According to PBEsol, rutile TiO2 with 2 Ge for Ti in 8 formula units (one quasi-random cell, stress-free) (remark: not checked against measurements) has an excess energy over the rutile end members, 0.75 TiO₂ + 0.25 GeO₂ of 57.9 meV per formula unit.
At the PBE0-D3(BJ)/SMD//B3LYP-D4 with 12 explicit outer waters level, the aqueous equilibrium [Pt(H2O)4]²⁺ + C3H4N2 ⇌ [Pt(C3H4N2)(H2O)3]²⁺ + H2O (ligand, in any protonation state: imidazole) (remark: the same calculation in ωB97M-V/SMD missed its lab check; the method's mean absolute error on like measurements is 2.2 log units) shows a common logarithm of the equilibrium binding constant at 25 °C of 11.7.
According to optB88-vdW//rev-vdW-DF2, CH₃C(CH)C(CH₃)CHO* → CH₃C(C)C(CH₃)CHO* + H* on Ru(101̄5) (remark: not checked against measurements) has a reaction energy at infinite separation of the adsorbed species of -0.59 eV.
At the r2SCAN+rVV10 level, a Cl atom (bonded to Si, and to Hf of the surface; one of 2 alike) of intact adsorbed SiCl4 on bare monoclinic HfO2(-111) (coverage 0.76 per nm²) (remark: at best metastable, as a reacted form is lower) shows a length of the Cl–Si bond of 2.21 angstrom, an adsorbate–substrate bond distance d(Cl–Hf) of 2.83 angstrom and a height above the topmost non-hydrogen atom of the adsorbate-free surface of 1.3 angstrom.
At the r2SCAN with semicore states level, an O atom (bonded to 3 In at 2.02 to 2.17 Å) in amorphous form of In₂O₃ (quenched structure 2, no defects) (remark: such values missed their lab check; a learned potential made the glass; the sign means little, as η is near 1) shows a ¹⁷O NMR quadrupolar coupling parameter C_Q of 4.22 MHz.
At the PBEsol level, the band of the symmetric C-H stretch of CH3 bonded to N (2 modes per cell) at the reacting site after the step O-H* + O-Hf(C5H5)(NMe2)2* → (O)2Hf(C5H5)(NMe2)* + HNMe2 (earlier: HfCp(NMe2)3 binds at O-H and loses NMe2 as HNMe2) on amorphous SiO₂ surface model (OH coverage = 4.1 nm⁻²) (1.5 nm² surface cell) (remark: such values missed their lab check in r2SCAN+rVV10; one small patch, and a learned potential made the glass; the product may have lower forms) shows an ω_harm (intensity-weighted mean) of 2873 cm-1.
At the r2SCAN with semicore states level, an O atom (bonded to 3 In at 2.06 to 2.11 Å) (the higher in coupling of 2 such) in amorphous In-Ga-Zn-O (In:Ga:Zn = 10:1:1) (quenched structure 1, no defects) (remark: such values missed their lab check; a learned potential made the glass) shows a ¹⁷O NMR quadrupolar coupling parameter C_Q of 5.98 MHz.
At the r²SCAN level, PdSr₂ [Pnma] (r2SCAN-relaxed structure, b < a < c) shows a Fermi velocity averaged over the Fermi surface of 4.09 ×10⁵ m/s.
At the PBEsol level, Ti at the coincidence-type interphase boundary between (111)-oriented Cu and (0001)-oriented, Ta-terminated trigonal Ta₂N (solute coverage 1 atom per 0.72 nm², 13:9 coincidence cell, 13.9° rotation, Ta₂N strained -1.2% and -1.2%) (remark: the same calculation in r2SCAN missed its lab check; an idealized interface, with no sites tried inside the Ta2N; the conductor would break within itself first) shows a Rice-Wang strengthening energy per solute atom (positive = strengthening, negative = embrittling), solute remaining on the Cu surface of 0.14 eV.
According to ωB97M-V/SMD//B3LYP-D4, hydrolytic cleavage of the gallium–oxygen bond of the Ga₂O₃ model compound Ga(OH)F(H₂O)-OGa(OH)₂(H₂O) by H2O in an aqueous medium (hydrolyzed in pure water, 3 more waters included explicitly) (remark: this method missed its lab check; the metal has fewer neighbors than in many solids, so may react far more easily than its film; the metal may hold too few waters; ωB97M-V's barriers on metals are below measured ones; forms with a further bridge, which can be much lower, were left out) has an effective activation Gibbs energy at 25 °C (maximum rise above the lowest preceding minimum, reactants included) of 26.7 kJ/mol and a log10 of the Eyring rate constant per bond (s⁻¹) in pure water at 25 °C of 8.1.
According to r²SCAN, a Zn atom (bonded to 4 O; 3.66 Å from the defect) at interstitial H (charge -1; as a hydroxyl; nearest metals Zn at 2.3 Å, Zn at 2.4 Å, Zn at 2.4 Å, Zn at 2.5 Å and In at 2.8 Å) in amorphous indium-zinc oxide (1:5 In:Zn) (remark: not checked against measurements; a learned potential made the glass; it may ionize in a larger cell; metals trap two of the electrons, and in HSE06 such forms are almost never as stable as charge +1; without the cell's charged background, about 0.2 eV higher per unit of positive charge; with the core hole its sign may differ) has a Zn 1s binding energy shift in the initial-state approximation, relative to the Zn mean in the pristine film of -0.27 eV and a Zn 1s binding energy shift in the initial-state approximation, relative to the same atom without the defect of -0.51 eV.
According to HSE06, Nb on Mo's site beside N on S's site in free-standing monolayer 2H-MoS2 (remark: a charge is only barely stable; such values missed their lab check) has an E(-/2-) - E_VBM of 2.13 eV, an E_CBM - E(-/2-) of 0.09 eV and a (-1/-2) charge transition level relative to the vacuum level of -4.24 eV.
According to r2SCAN+rVV10, wurtzite GaN with Gd on 16.7% of the cation sites ((0001) film at -2% biaxial strain, one quasi-random Ga40Gd8N48 cell) has a density of 6.780 g/cc, an effective polar phonon frequency for E ⊥ c of 525 cm-1 and an ω_eff,∥ of the polar phonons (∥ c) of 487 cm-1.
At the rev-vdW-DF2 level, the elementary step SiH₄(ads) + F(ads) → SiH₃(ads) + HF(ads) on the Si-terminated (110) surface of Mo₃Si shows a length of the breaking Si-H bond in the transition state of 2.21 angstrom, a H-F separation at the saddle point for the nascent bond of 1.13 angstrom, a modulus of the imaginary harmonic frequency of the transition structure on a rigid slab of 627 cm-1, a transition-state net Bader charge of the adsorbate of -0.66 e and a ZPE correction to E_a,fwd of -0.10 eV.
According to r²SCAN, N on the O site in InGaZnO₄ (IGZO) [P2/m] (with an ordered cation distribution, O site with local environment 3 In + 1 Zn, mean neighbour distance 2.12 Å, net spin moment 1 μB when the charge is +4 and 2 μB when it is +3, in a metastable geometry when it is +3) (remark: it has rearranged away from the named sites; one charge is never the lowest (negative U); an unsure charge correction) has a mass-weighted atomic displacement between the relaxed +4 and +3 charge states of 4.80 amu^½ Å and a maximum atomic displacement between charge states +4 and +3 of 0.47 angstrom.
At the LAK + Landauer transport level, the L12 Al3Sc(111) / 4 atomic planes of bcc W(110) / L12 Al3Sc(111) junction (stack read upward, surface meshes matched 3:12:3 by count, imposed strain up to 2.6%, close-packed rows and the two electrodes each aligned) (remark: the same calculation in r2SCAN missed its lab check on sharp joins of pure metals; an idealized interface) shows a resistance–area product (RA) of 4.79 fΩ m², a mean electron reflectivity of 72.5 % and a Landauer conductance per unit area of 0.1514 ×10¹⁵ S/m².